Simulation summary

At the HSE level, the AuMgZn₂(1 0 0) surface (I4/mmm) (d_slab = 10.1 Å) shows a calculated VBM–CBM gap of 0.00 eV.
At the HSE level, the Ag₈P(1 0 0) surface (I4/mmm) (d_slab = 8.6 Å) shows a calculated VBM–CBM gap of 0.00 eV.
According to HSE, the Ge₄VW(1 0 1) surface (P4/mmm) (d_slab = 9.1 Å) has a calculated VBM–CBM gap of 0.00 eV.
At the HSE level, Cd₄Mg₂Se₃Te₃ (P1) shows a calculated VBM–CBM gap of 1.91 eV.
According to HSE, AlIn₂N₄Sc (R3m) has a calculated VBM–CBM gap of 2.77 eV.
At the MN15 level, InRbSSe (P2/m) shows a calculated VBM–CBM gap of 3.25 eV.
According to HISS, the (11-20) surface of Ru4RhNi (P3m1) (8.0 Å film) has a calculated VBM–CBM gap of 0.00 eV.
According to HSE, Cl₄Cs₂Mg (I4/mmm) has a calculated VBM–CBM gap of 6.19 eV.